r²SCAN+D3(BJ) run on SnO in Pmn21, +3.6% [001]/[010] shear strain (remark: doubtful: the differences between the cells may be largely numerical noise or rounding) finished: electron effective mass = 0.35 electron masses
DFT-r2SCAN run on SrTaNO2 in Pmc21, uniaxial strain ε = +1% along [010] finished: electron effective mass = 0.66 electron masses
DFT-PBEsol run on SrBi2O6 in P-31m, at 7.5 gigapascals finished: electron effective mass = 0.36 electron masses
GLLB-SC run on C4H8N2O4 in C2/m, +1.2% [100]/[010] shear strain (remark: doubtful) finished: electron effective mass = 2.25 electron masses
DFT-r2SCAN run on ZnIn3AsTe4 in P1, P1 ordered phase, 44% dissimilar pairs finished: electron effective mass = 0.10 electron masses
HSE12s run on MgHg2SSe2 in Cmc21 finished: electron effective mass = 0.13 electron masses
DFT-PBEsol run on NaCl in R3m, +1.5% (11-20) biaxial strain finished: electron effective mass = 0.48 electron masses
HISS run on CdMg4Se3Te2 in Cm finished: electron effective mass = 0.19 electron masses
DFT-HSE06 run on Ba2YInAg2S2Se4 in C2/m, uniaxial strain ε = -0.75% along [100] finished: electron effective mass = 0.24 electron masses
DFT-PBEsol run on MgPb2Sn2Te5 in R3m (remark: doubtful: the gap is so narrow that the bands may be inverted) finished: electron effective mass = 0.13 electron masses
rMS-RPBEl run on C9Fe3O9Te2 in P-1 finished: electron effective mass = 5.11 electron masses
mTASK run on SrTeWO6 in P3 (remark: doubtful) finished: electron effective mass = 2.76 electron masses
HSEsol run on C18H8B2N4O4 in P-1 finished: electron effective mass = 2.40 electron masses
DFT-r2SCAN run on K2CuAuI6 in I4/mmm finished: electron effective mass = 0.33 electron masses
DFT-PBEsol run on RhC6N6H3 in P-31m, +1.2% (0001) biaxial strain finished: electron effective mass = 2.07 electron masses
DFT-r2SCAN run on ScPb2NbO6 in P4/mmm (remark: doubtful) finished: electron effective mass = 0.47 electron masses
MS2 run on Cd6S2SeTe3 in Cm, -2% (001) biaxial strain finished: electron effective mass = 0.10 electron masses
DFT-PBEsol run on Al5GaP5As in Pmm2, +4.5% [001]/[010] shear strain finished: electron effective mass = 0.32 electron masses
GLLB-SC run on C12O12Ru4S4 in I-43m, at 1.5 gigapascals finished: electron effective mass = 3.76 electron masses
GLLB-SC run on Kr in Im-3m finished: electron effective mass = 0.57 electron masses; vs observed: Kr (solid, Fm-3m): electron mass = 0.5 m_e (from Wannier series of methyl iodide impurity, impurity absorption spectra)
HSE06+D3(BJ) run on C5H5ClIAs in P21/m, at 2 gigapascals (remark: doubtful) finished: electron effective mass = 1.38 electron masses
r²SCAN+D4 run on Be2Zn3S5 in R3m, fixed Be2Zn3Se5 cell finished: electron effective mass = 0.24 electron masses
DFT-r2SCAN run on Mg2CdHgTe4 in I-4 finished: electron effective mass = 0.15 electron masses
r²SCAN+rVV10 run on C3H5N3O8 in Cmc21, under biaxial strain of -1.5% in the (001) plane, other dimensions fixed (remark: doubtful) finished: electron effective mass = 6.28 electron masses